Simulation summary

At the r2SCAN meta-GGA level, interstitial boron diffusion in Nb₄N₃ (space group I4/mmm) (on the way B takes a site of N and pushes that atom out, at the highest saddle for diffusion within the (001) plane, B next to 6 Nb, host N displaced off the lattice sites) shows a d_min(B-Nb) of 2.01 Å, a B distance to the closest unrelaxed Nb site (occupied sites only) of 1.48 Å, a d(B–nearest vacant N site) of 1.5 Å and a B jump distance of 3.06 Å.